Formula, Space group, System, Theory, Result
monoclinic HfO2, P21/c, "B on Hf's site, charge -1, B relaxed off the site, like an interstitial beside a vacancy", r2SCAN meta-GGA, boron–oxygen separation for the 6th to 7th nearest O atoms in the combined coordination environment of B and its original site 3.26 angstrom; radial force constant for the 6th to 7th shortest B–O contacts (counting O atoms neighbouring B or its unrelaxed site) -0.7 eV/Å²
MgO, Fm-3m, "B on Mg's site, charge -1, B relaxed off the site", DFT (PBEsol), d(B–O) for the nearest O atom among the neighbours of B and of its original site 1.40 angstrom; k_stretch(B–O) for the O closest to B among those adjacent to it or to its initial site 19.3 eV/Å²; interatomic distance from B to each of its 2nd to 5th nearest O among the neighbours of B and of its original site 2.35 angstrom; k_stretch(B–O) for the 2nd–5th closest O to B among those adjacent to it or to its initial site 0.7 eV/Å²; 6th shortest B···O contact distance among O atoms adjacent to B or to its initial position 2.87 angstrom; B–O bond-stretching force constant (6th closest O atom among the neighbours of B and of its original site) 1.2 eV/Å²